Simulation summary

According to DFT-LDA, Pb substituting for Al (site 4 of 5) in In3Al5N8 (space group Cm) (1 in 10) (remark: doubtful) has a net spin magnetic moment per cell of 0.330 Bohr magnetons and a max. atomic spin moment ms of 0.065 Bohr magnetons.
At the r2SCAN meta-GGA level, the (100) surface of AuCu2Zn (space group I4/mmm, no. 139) (5.6 Å thin film) shows an E_vac − EF of 4.57 eV.
At the r2SCAN meta-GGA level, FeCo4Ni3 (space group R3m, no. 160) shows a magnetic moment per atom of 1.53 μB/atom.
According to r2SCAN meta-GGA, Sr incorporated on the Gd sublattice in GdSn3 (space group P4/mmm, no. 123) (1/8 substitution) has a DOS near EF (about ±0.4 eV) of 0.489 states/eV per atom, a spin polarization near the Fermi level of -0.92 %, a net spin magnetic moment per cell of 7.118 Bohr magnetons and a max. atomic spin moment ms of 7.204 Bohr magnetons.
According to HSE06 hybrid DFT, Ti8Ta2Al4C5Cl (space group Pm, no. 6) (closely spaced dopants) has a DOS near EF (about ±0.4 eV) of 0.294 states/eV per atom.
At the HSE06 hybrid DFT level, stannite Cu2ZnSnS4 shows a theoretical largest gap near EF of 1.207 eV and a theoretical HOMO-LUMO energy gap ΔEHL of 1.207 eV.
According to r2SCAN meta-GGA, V3W3Cr2 (space group Immm, no. 71) has a unit-cell parameter a of 4.236 Å, a cell parameter along the b axis of 4.295 Å, a c-axis length of 12.11 Å, a volumetric mass density of 12.18 g/cm³, an average nearest-neighbor distance of 2.585 Å and a minimum nearest-neighbour distance of 2.560 Å.
According to MACE-MPA-0+D3(BJ) (machine-learned potential), ScSb5Se3Te6 (space group Cm) has a lowest zone-center optical phonon frequency (negative if imaginary) of 35.59 cm⁻¹.
At the AM05 level, Fe6PtNi2 (space group C2/m, no. 12) shows a DOS near EF (about ±0.2 eV) of 0.919 states/eV per atom, a spin polarization near the Fermi level of -31.23 % and a max. atomic spin moment ms of 2.571 Bohr magnetons.
According to PET-MAD-S 1.6 (machine-learned potential), Zr4PtAg (space group P4/mmm, no. 123) has a cell volume per atom of 20.8 Å^3/atom.
According to r2SCAN+D3(BJ)-ATM, a two-dimensional (2D) nanosheet of Na2ZrCl6 (space group R-3, no. 148) (4-layer slab) has a theoretical smallest valence-to-conduction band gap at the same k-point of 4.141 eV.
At the MACE-MPA-0 (machine-learned potential) level, Br incorporated on the S sublattice (site 4 of 4) in ZrMoS4 (space group P-3m1, no. 164) (1/32 substitution) (remark: doubtful: it includes the strain energy of another functional's geometry) shows a substitution energy E_sub of 0.53 eV.